At the r²SCAN+D3(BJ) level, TiS3 (P21/m) shows a mean interlayer distance of 8.709 angstrom.
At the rVV10 level, W2CrMoO12 (Cm) shows a mean interlayer distance of 7.111 angstrom.